Calculated properties

interstitial H near the interface of SiO2 on Si(110) (5.2 Å into the amorphous SiO2 from interface 2, bonded to 1 O at charge +1, bonded to 1 Si at charge -1) was studied in HSE06 (remark: one site in one model; a metastable level; a lower state of another sort isn't counted; this method missed its lab check), where its 0/-1 CTL with respect to the VBM of Si equals 0.63 eV, its depth of the (0/-1) transition level below the Si conduction band edge equals 0.50 eV, its ε(0/-1) − E$_{VBM}$, a-SiO$_2$ equals 4.22 eV and its thermodynamic transition level (0/-1), energy below the conduction band minimum of amorphous SiO$_2$ equals 3.25 eV.